{"compound": "amorphous Ga-Zn oxide (Ga:Zn = 2:1)", "system": "Ga atom (neighbours O at 1.83, 1.85, 1.88 and 1.91 Å; nearest metal Ga at 2.90 Å; 1.93 Å from the defect) at an O vacancy (charge +2; the missing O was bonded to 2 Ga and 1 Zn; nearest metals Zn at 1.9 Å, Ga at 1.9 Å, Ga at 3.0 Å, Zn at 3.3 Å and Ga at 3.5 Å)", "method": "r2SCAN ΔSCF", "remark": "not checked against measurements; a learned potential made the glass; without the cell's charged background, about 0.2 eV higher per unit of positive charge", "Ga 2p core-level shift (CLS) from the mean Ga binding energy in the pristine film [eV]": 0.83}
{"compound": "In-Ga-O in the amorphous phase (In:Ga at. ratio 1:5)", "system": "Ga atom (with a share of the trapped electrons; neighbours O at 1.86, 1.93 and 1.98 Å; nearest metal Ga at 2.44 Å; 1.39 Å from the defect) at an O vacancy with one H 3.0 Å away (charge -1; as H on metal; the missing O was bonded to 3 Ga; the metals nearest to the vacant site are Ga at 1.4 Å, Ga at 1.7 Å, Ga at 2.2 Å, Ga at 3.5 Å and Ga at 3.5 Å)", "method": "r2SCAN ΔSCF", "remark": "not checked against measurements; a learned potential made the glass; metals trap two of the electrons, and in HSE06 such forms are almost never as stable as charge +1; includes a lasting rearrangement of the glass; without the cell's charged background, about 0.2 eV higher per unit of positive charge", "Ga 2p core-level shift (CLS) from the mean Ga binding energy in the pristine film [eV]": -0.38}
{"compound": "Ga-Zn-O in the amorphous phase (Ga:Zn at. ratio 5:1)", "system": "Ga atom (with a share of the trapped electrons; neighbours O at 1.90, 1.91, 2.13 and 2.14 Å; nearest metal Ga at 2.38 Å; 4.44 Å from the defect) at interstitial H (charge -1; as a hydroxyl; nearest metals Ga at 2.3 Å, Ga at 2.4 Å, Ga at 2.6 Å, Ga at 2.7 Å and Zn at 3.1 Å)", "method": "r2SCAN ΔSCF", "remark": "not checked against measurements; a learned potential made the glass; metals trap two of the electrons; without the cell's charged background, about 0.2 eV higher per unit of positive charge", "Ga 2p core-level shift (CLS) from the mean Ga binding energy in the pristine film [eV]": -0.38}
{"compound": "In-Ga-O in the amorphous phase (In:Ga at. ratio 2:1)", "system": "Ga atom (neighbours O at 1.90, 1.91, 1.97 and 2.02 Å; H at 1.72 Å; nearest metal Ga at 3.11 Å; 1.72 Å from the defect) at an O vacancy with one H 4.4 Å away (charge +1; as H on metal; the missing O was bonded to 1 In and 2 Ga; the metals nearest to the vacant site are Ga at 2.1 Å, Ga at 2.5 Å, In at 2.7 Å, In at 3.1 Å and Ga at 3.2 Å)", "method": "LAK ΔSCF on r2SCAN geometries", "remark": "not checked against measurements; a learned potential made the glass; without the cell's charged background, about 0.2 eV higher per unit of positive charge", "Ga 2p core-level shift (CLS) from the mean Ga binding energy in the pristine film [eV]": 0.04}
{"compound": "amorphous In-Ga-Zn-O (In:Ga:Zn = 1:4:1)", "system": "Ga atom (neighbours O at 1.84, 1.88, 1.93, 1.94 and 2.17 Å; nearest metal Zn at 2.90 Å; 2.62 Å from the defect) at interstitial H (charge +1; as a hydroxyl; nearest metals Zn at 2.5 Å, Ga at 2.5 Å, Ga at 2.6 Å, Zn at 2.6 Å and Ga at 2.7 Å)", "method": "HSE06 ΔSCF on r2SCAN geometries", "remark": "not checked against measurements; a learned potential made the glass; without the cell's charged background, about 0.2 eV higher per unit of positive charge", "Ga 2p core-level shift (CLS) from the mean Ga binding energy in the pristine film [eV]": 0.23}
{"compound": "amorphous InGaZn4O7 with an amorphous Al2O3 overlayer", "system": "Ga atom (bonded to 3 O at 1.88 to 2.06 Å and 1 Zn at 2.38 Å; 1.7 Å from the defect's centre; 2.2 Å into the amorphous InGaZn4O7 from the interface) at an O vacancy (charge 0; 1.0 Å into the amorphous InGaZn4O7 from the interface) in a stack", "method": "HSE06 ΔSCF", "remark": "atoms' shifts narrowly missed their lab check; one small model of the interface; includes a wider rearrangement of the stack; atoms move off their sites", "defect-induced shift in the Ga 2p binding energy of the same atom [eV]": -0.77}
{"compound": "Ga-Zn-O in the amorphous phase (Ga:Zn at. ratio 1:1)", "system": "Ga atom (with a share of the trapped electrons; neighbours O at 1.85, 1.96 and 2.06 Å; nearest metal Ga at 2.49 Å; 1.22 Å from the defect) at an O vacancy (charge 0; the missing O was bonded to 2 Ga and 2 Zn; nearest metals Ga at 1.2 Å, Ga at 1.6 Å, Zn at 2.4 Å, Zn at 2.4 Å and Zn at 3.4 Å)", "method": "r2SCAN ΔSCF", "remark": "not checked against measurements; a learned potential made the glass", "Ga 2p core-level shift (CLS) from the mean Ga binding energy in the pristine film [eV]": -0.02}
{"compound": "amorphous-phase Ga2O3", "system": "Ga atom (with a share of the trapped electrons; neighbours O at 1.87, 1.88 and 1.91 Å; nearest metal Ga at 2.50 Å; 1.5 Å from the defect) at an O vacancy (charge 0; the missing O was bonded to 3 Ga; nearest metals Ga at 1.5 Å, Ga at 1.6 Å, Ga at 2.1 Å, Ga at 3.2 Å and Ga at 3.4 Å)", "method": "HSE06 ΔSCF on r2SCAN geometries", "remark": "not checked against measurements; a learned potential made the glass", "Ga 2p core-level shift (CLS) from the mean Ga binding energy in the pristine film [eV]": -0.59}
{"compound": "amorphous In-Ga-Zn-O (In:Ga:Zn = 3:1:1)", "system": "Ga atom (neighbours O at 1.83, 1.88, 2.08 and 2.25 Å; H at 1.66 Å; nearest metal In at 3.09 Å; 1.66 Å from the defect) at an O vacancy holding one H (charge +1; as H on metal; the missing O was bonded to 2 In and 1 Ga; nearest metals Ga at 1.8 Å, In at 2.1 Å, In at 2.6 Å, In at 3.2 Å and In at 3.7 Å)", "method": "HSE06 ΔSCF on r2SCAN geometries", "remark": "not checked against measurements; a learned potential made the glass; without the cell's charged background, about 0.2 eV higher per unit of positive charge", "Ga 2p core-level shift (CLS) from the mean Ga binding energy in the pristine film [eV]": 0.65}
{"compound": "AlN", "system": "V_N–Ga_Al center, charge +3, atom: Ga with 3 N at 1.86 to 1.87 Å, part of the defect", "method": "r2SCAN ΔSCF", "remark": "such values missed their lab check, which had only other elements", "Ga 2p binding energy minus that of gallium substituting for aluminum in charge state 0 [eV]": 2.30, "initial-state component of the Ga 2p XPS chemical shift, referenced to gallium substituting for aluminum in the 0 charge state [eV]": 2.39, "final-state component of the Ga 2p CLS (vs. Ga_Al with q = 0) [eV]": -0.09}
{"compound": "β-Ga2O3(-201) capped with amorphous Al2O3", "system": "Ga atom (bonded to 5 O at 1.84 to 2.07 Å; 2.3 Å from the defect's centre; 6.9 Å into the β-Ga2O3 from the other interface) at an O vacancy (charge +2; 6.0 Å into the β-Ga2O3 from the interface) in a stack", "method": "r2SCAN ΔSCF on HSE06 geometries", "remark": "atoms' shifts narrowly missed their lab check; one small model of the interface; the glass has partly ordered", "ΔBE of the Ga 2p level relative to the mean β-Ga2O3 line without the defect [eV]": 0.80}
{"compound": "In-Ga-O in the amorphous phase (In:Ga at. ratio 1:2)", "system": "Ga atom (neighbours O at 1.83, 1.89, 1.90 and 1.91 Å; H at 1.74 Å; nearest metal In at 2.90 Å; 1.74 Å from the defect) at interstitial H (charge -1; as H on metal; nearest metals Ga at 1.7 Å, In at 1.9 Å, In at 2.4 Å, Ga at 2.9 Å and Ga at 3.4 Å)", "method": "HSE06 ΔSCF on r2SCAN geometries", "remark": "not checked against measurements; a learned potential made the glass; usually not the lowest form at this charge; without the cell's charged background, about 0.2 eV higher per unit of positive charge", "Ga 2p core-level shift (CLS) from the mean Ga binding energy in the pristine film [eV]": -0.46}
{"compound": "amorphous Ga-Zn oxide (Ga:Zn = 1:2)", "system": "Ga atom (neighbours O at 1.87, 1.90, 2.04 and 2.04 Å; H at 1.66 Å; nearest metal Zn at 2.96 Å; 1.66 Å from the defect) at interstitial H (charge -1; as H on metal; nearest metals Ga at 1.7 Å, Zn at 1.7 Å, Ga at 2.6 Å, Zn at 2.9 Å and Zn at 3.3 Å)", "method": "HSE06 ΔSCF on r2SCAN geometries", "remark": "not checked against measurements; a learned potential made the glass; usually not the lowest form at this charge; without the cell's charged background, about 0.2 eV higher per unit of positive charge", "Ga 2p core-level shift (CLS) from the mean Ga binding energy in the pristine film [eV]": 0.14}
{"compound": "SiO2 on polar GaN surfaces", "system": "Ga atom (bonded to 2 N at 2.14 to 2.17 Å with an angle of 96°; 2.3 Å from the defect's centre; 0.2 Å into the GaN from the interface at the Ga face (0001) of GaN) at an N vacancy (charge -1; 1.3 Å into the GaN from the interface at the Ga face (0001) of GaN) in a stack", "method": "r2SCAN ΔSCF on HSE06 geometries", "remark": "atoms' shifts narrowly missed their lab check; one small model of the interface; atoms move off their sites", "defect-induced shift in the Ga 2p binding energy of the same atom [eV]": -1.93}
{"compound": "amorphous In-Ga-Zn-O (In:Ga:Zn = 2:1:1)", "system": "Ga atom (with a share of the trapped electrons; neighbours O at 1.94, 2.04 and 2.04 Å; H at 1.73 Å; nearest metal In at 2.66 Å; 1.53 Å from the defect) at an O vacancy holding one H (charge -1; as H on metal; the missing O was bonded to 1 In, 1 Ga and 1 Zn; nearest metals Ga at 1.5 Å, In at 1.9 Å, Zn at 2.4 Å, Ga at 3.4 Å and Ga at 3.6 Å)", "method": "r2SCAN ΔSCF", "remark": "not checked against measurements; a learned potential made the glass; it may ionize in a larger cell; metals trap two of the electrons, and in HSE06 such forms are almost never as stable as charge +1; without the cell's charged background, about 0.2 eV higher per unit of positive charge", "Ga 2p core-level shift (CLS) from the mean Ga binding energy in the pristine film [eV]": -0.44}
{"compound": "amorphous In-Ga-Zn-O (In:Ga:Zn = 2:3:1)", "system": "Ga atom (neighbours O at 1.83, 1.90, 1.90, 1.98 and 2.02 Å; nearest metal Ga at 2.77 Å; 2.55 Å from the defect) at interstitial H (charge +1; as a hydroxyl; nearest metals Ga at 2.5 Å, Ga at 2.6 Å, Ga at 2.6 Å, Zn at 2.7 Å and In at 2.8 Å)", "method": "LAK ΔSCF on r2SCAN geometries", "remark": "not checked against measurements; a learned potential made the glass; without the cell's charged background, about 0.2 eV higher per unit of positive charge", "Ga 2p core-level shift (CLS) from the mean Ga binding energy in the pristine film [eV]": -0.18}
{"compound": "amorphous In-Ga-Zn-O (In:Ga:Zn = 3:2:1)", "system": "Ga atom (with a share of the trapped electrons; neighbours O at 1.83, 1.89 and 1.91 Å; nearest metal Ga at 2.44 Å; 1.66 Å from the defect) at an O vacancy (charge 0; the missing O was bonded to 2 In and 2 Ga; nearest metals Ga at 1.7 Å, Ga at 1.8 Å, In at 2.0 Å, In at 2.4 Å and In at 3.5 Å)", "method": "LAK ΔSCF on r2SCAN geometries", "remark": "not checked against measurements; a learned potential made the glass; includes a lasting rearrangement of the glass", "Ga 2p core-level shift (CLS) from the mean Ga binding energy in the pristine film [eV]": -0.35}
{"compound": "Si3N4 on polar GaN surfaces", "system": "Ga atom (bonded to 3 N at 1.98 to 2.06 Å and 1 Ga at 2.61 Å; 1.8 Å from the defect's centre; 6.1 Å into the GaN from the interface at the Ga face (0001) of GaN) at an N vacancy (charge -1; 6.0 Å into the GaN from the interface at the N face (000-1) of GaN) in a stack", "method": "r2SCAN ΔSCF on HSE06 geometries", "remark": "atoms' shifts narrowly missed their lab check; one small model of the interface", "defect-induced shift in the Ga 2p binding energy of the same atom [eV]": -0.92}
{"compound": "amorphous In-Ga-Zn oxide (In:Ga:Zn = 1:3:2)", "system": "Ga atom (neighbours O at 1.86, 1.87 and 1.89 Å; H at 1.60 Å; nearest metal Zn at 2.92 Å; 1.6 Å from the defect) at an O vacancy holding one H (charge -1; as H on metal; the missing O was bonded to 2 Ga and 2 Zn; nearest metals Ga at 1.8 Å, Zn at 2.2 Å, Ga at 2.4 Å, Zn at 3.3 Å and Ga at 3.6 Å)", "method": "HSE06 ΔSCF on r2SCAN geometries", "remark": "not checked against measurements; a learned potential made the glass; metals trap two of the electrons, and in HSE06 such forms are almost never as stable as charge +1; without the cell's charged background, about 0.2 eV higher per unit of positive charge", "Ga 2p core-level shift (CLS) from the mean Ga binding energy in the pristine film [eV]": 0.19}
{"compound": "In-Ga-O in the amorphous phase (In:Ga at. ratio 1:1)", "system": "Ga atom (neighbours O at 1.82, 1.83 and 1.84 Å; H at 1.64 Å; nearest metal In at 2.97 Å; 1.64 Å from the defect) at an O vacancy holding one H (charge -1; as H on metal; the missing O was bonded to 1 In and 3 Ga; nearest metals In at 1.5 Å, Ga at 1.7 Å, Ga at 2.1 Å, Ga at 2.7 Å and Ga at 3.0 Å)", "method": "r2SCAN ΔSCF", "remark": "not checked against measurements; a learned potential made the glass; metals trap two of the electrons, and in HSE06 such forms are almost never as stable as charge +1; includes a lasting rearrangement of the glass; without the cell's charged background, about 0.2 eV higher per unit of positive charge", "Ga 2p core-level shift (CLS) from the mean Ga binding energy in the pristine film [eV]": -0.16}
{"compound": "Ga-Zn-O in the amorphous phase (Ga:Zn at. ratio 1:5)", "system": "Ga atom (with a share of the trapped electrons; neighbours O at 1.88, 1.89 and 1.97 Å; nearest metal Zn at 2.38 Å; 4.63 Å from the defect) at an O vacancy holding one H (charge -1; as H on metal; the missing O was bonded to 1 Ga and 3 Zn; nearest metals Ga at 1.7 Å, Zn at 1.8 Å, Zn at 2.3 Å, Zn at 2.6 Å and Zn at 3.1 Å)", "method": "r2SCAN ΔSCF", "remark": "not checked against measurements; a learned potential made the glass; it may ionize in a larger cell; metals trap two of the electrons, and in HSE06 such forms are almost never as stable as charge +1; without the cell's charged background, about 0.2 eV higher per unit of positive charge", "Ga 2p core-level shift (CLS) from the mean Ga binding energy in the pristine film [eV]": -0.86}
{"compound": "amorphous InGaZnO4 with a low mass density of 4.75 g cm⁻³", "system": "metal with a share of the trapped electrons at interstitial H (charge -1; with two electrons trapped on metals)", "method": "LAK ΔSCF on r2SCAN geometries", "remark": "not checked against measurements; a learned potential made the glass; without the cell's charged background, about 0.2 eV higher per unit of positive charge; some sites may ionize in a larger cell; some sites aren't minima in HSE06; most sites include a lasting rearrangement of the glass; most sites are probably less stable than at charge +1", "mean Ga 2p core-level binding-energy shift over 6 Ga sites (relative to the Ga mean in the defect-free film) [eV]": -0.80, "lowest Ga 2p chemical shift from the mean gallium binding energy in the defect-free film (6 sites where the atom is gallium) [eV]": -1.07, "Ga 2p BE shift vs. the defect-free film's Ga mean (highest of 6 sites occupied by Ga) [eV]": -0.55}
{"compound": "zinc-blende GaAs", "space_group": "F-43m", "system": "Si on As's site next to Te on As's site, charge 0, atom: Ga with 1 Si at 2.36 Å, 2 As at 2.44 Å and 1 Te at 2.71 Å, 2.4 Å from the defect", "method": "r2SCAN ΔSCF", "remark": "such values missed their lab check, which had only other elements; one k-point can split like atoms by about 0.3 eV", "Ga 2p binding energy shift with respect to the pristine bulk [eV]": -0.14, "initial-state contribution to the Ga 2p core-level shift relative to the perfect crystal [eV]": -0.10, "final-state relaxation contribution to the Ga 2p BE shift from the perfect-lattice value [eV]": -0.04}
{"compound": "monoclinic ZrO2", "space_group": "P21/c", "system": "Cl on O's site next to Ga on Zr's site, charge -2, on the O site with 3 Zr at 2.05 to 2.16 Å, atom: Ga with 3 O at 1.89 to 2.24 Å, 1 Cl at 2.54 Å and 1 Zr at 2.87 Å, part of the defect", "method": "HSE06 ΔSCF on r2SCAN geometries", "remark": "such values missed their lab check, which had only other elements", "Ga 2p binding energy minus that of gallium substituting for zirconium in charge state -1 [eV]": -1.21}